Computed values

Compound, Symmetry, Method, Remark, Magnetization M [μ_B/atom]
LaScNi4, F-43m, r2SCAN, -, 0.0
orthorhombic TlCuZrS3, No. 63, r2SCAN, -, 0.0
monoclinic Sc8As4S3, No. 12, r2SCAN, -, 0.0
hexagonal Cs2Pt, No. 194, r2SCAN+rVV10, -, 0.0
CsRbCuAs, Pmn21, r2SCAN, -, 0.0
tetragonal CsInO2, No. 122, r2SCAN, -, 0.0
trigonal CuTe, No. 164, r2SCAN+rVV10, -, 0.0
tetragonal Ba3Ti2O5Br2, No. 139, r2SCAN+rVV10, the magnetic order is undecided, 0.0
tetragonal Ta4BeSi3As4, No. 115, r2SCAN, -, 0.0
monoclinic ordered Ba1.5Sr0.5Si, No. 11, PBEsol, -, 0.0
Zr2Al3C4, P63/mmc, r2SCAN, -, 0.0
cubic La2Ti3O9, No. 197, r2SCAN, -, 0.0
rhombohedral Na4Lu3In(P2S6)4, No. 146, r2SCAN+rVV10, -, 0.0
monoclinic Rb2UBr6, No. 14, HSEsol, the magnetic order is undecided, 0.2
rhombohedral ordered In1.5Al0.5O3, No. 146, HSE06, -, 0.0
Ta3AsS6, P63, r2SCAN, -, 0.0
rhombohedral LiZrTiTaC2S2, No. 160, r2SCAN, -, 0.0
Ba2NiPtO6, Pmn21, r2SCAN+U, -, 0.0
half-Heusler TaFeSb, F-43m, r2SCAN+rVV10, -, 0.0
orthorhombic BiAsO3, No. 62, r2SCAN+rVV10, -, 0.0
Na2BiSbSe4, P2/m, r2SCAN+rVV10, -, 0.0
monoclinic Sr15Cu32MgO32, No. 5, B3LYP, -, 0.0
CaHfN2, P63mc, r2SCAN, -, 0.0
hexagonal InRe3N6, No. 193, r2SCAN, -, 0.0